Simulation summary

## Pt6Ni6Ca12BP12 (Pm, No. 6), NM calculation
r²SCAN results
heat of formation: -1.06 eV per atom

## Ca5Sb2Te2 (C2/m, No. 12)
r2SCAN+rVV10 results
heat of formation: -1.37 eV per atom